At the DFT-r2SCAN level, the (100) surface of Bi4O4Se3 (Amm2) (remark: perhaps lowered by a distortion) shows a surface energy of 0.4 J/m². According to r2SCAN+rVV10, CaPdGa2 (Cmcm) has a bulk modulus of 75 GPa. At the DFT-r2SCAN level, Au2ZrAl (Fm-3m) shows a formation energy of -0.6 eV per atom. According to DFT-r2SCAN, 1T-zirconium disulphide has a shear modulus of 20 GPa and a Young's modulus of 47 GPa.